First-principles data

Within GGA-PBEsol, InGaBAlSb4 in Pm is found to have a density of states within about 0.2 eV of the Fermi level of 0.057 states/eV per atom, a shear modulus (Hill average) of 29.77 GPa, a Young's modulus (Hill average) of 75.74 GPa, a Poisson's ratio (Hill average) of 0.272, a Vickers hardness (empirical estimate) of 4.495 GPa and a longitudinal speed of sound in a polycrystal of 4.192 km/s.
Within DFT-LDA, Pb2SnSe2Te in P3m1 is found to have a formation energy of -0.4 eV/atom.
Within HSE, Li3SbS4 in I-42m is found to have a calculated band gap of 3.4 eV.
KSeO₂Cl in #11 was studied in DFT-LDA (remark: doubtful), where its mean electron effective mass equals 0.48 m_e.
Within r²SCAN, SrY2F8 in C2/m (remark: without LO-TO splitting) is found to have a highest zone-center phonon frequency of 458 cm-1.
Within PET-OMat-S (machine-learned potential), CsSbI6 in R-3m is found to have a formation energy of -0.6 eV/atom.
Within GGA-PBEsol, Sn₂Pb₃Se₂Te₃ in #160 (-2.4% strain applied along the [11̄00] axis) (remark: without LO-TO splitting) is found to have a highest zone-center phonon frequency of 144 cm-1.
In₂AlGaAs₂Sb₂ in #6 (+1.5% biaxial strain parallel to (001)) was studied in GGA-PBEsol, where its lowest optical phonon at the zone centre (negative if imaginary) equals 41.33 cm⁻¹.
Pd5Au2Cu in I4/mmm was studied in GGA-PBEsol (remark: without LO-TO splitting), where its highest zone-center phonon frequency equals 231 cm-1.
MgHg₂Zn₃S₆ in #156 (under 0.5 GPa) was studied in PET-MAD-S 1.6 (machine-learned potential), where its lowest optical phonon at the zone centre (negative if imaginary) equals 20.56 cm⁻¹.
Ba₂Mg₂CuAg in #74 was studied in HSE12s, where its calculated band gap equals 0.0 eV.
YCu₂Zn₃ in #191 was studied in DFT-LDA, where its volume equals 15 Å³/atom.